Calculated properties

Calculations on rhombohedral Li3NiIr3Si (R-3m, rhombohedral) with r2SCAN yield a total magnetic moment per atom of 0.00 μ_B/atom.
Calculations on orthorhombic SrPtRh2O6 (Cmcm, orthorhombic) with r2SCAN yield a formation energy of -1.34 eV/atom.
Calculations on CsAgO (Cmcm) with DD-r²SCANH with spin-orbit coupling yield a computed bandgap energy of 3.42 eV.
With PBEsol, harmonic, we obtain for orthorhombic MoGe2 (Pnma, orthorhombic) (element: Ge) a PBEsol frequency of the lowest zone-center optical mode (imaginary given as negative) of 110 1/cm, a highest Γ-point phonon frequency without LO-TO splitting (PBEsol) of 301 1/cm, a min ωph(q) over cell-doubling q (PBEsol, < 0 if imaginary) of 71 1/cm, a most negative imaginary-mode wavenumber calculated with the PBEsol functional (0 if none) of 0 1/cm, a maximum phonon frequency (PBEsol) of 315 1/cm and an average phonon wavenumber in GGA-PBEsol of 202 1/cm.
Calculations on Ag3Hg2Ga3Se8 (P2) with r²SCAN+rVV10 yield a hole effective mass in the heaviest direction of 1.66 m_e, a splitting between the top two valence bands at the VBM of 0.16 eV, a minimum energy separation to the next conduction band for states near the CBM of 1.04 eV and a minimum splitting between the top two valence bands near the VBM of 0.04 eV.
With r2SCAN, we obtain for tetragonal Nb4Ni4Si7 (I4/mmm, tetragonal) a volume per atom of 13.1 Å³ per atom.
Calculations on alpha-TbB3O6 with r2SCAN yield a high-frequency relative permittivity of 3.16.
Calculations on cubic Y2MgSe4 (Fd-3m, cubic) with r2SCAN yield a r2SCAN electronic dielectric constant of 5.60.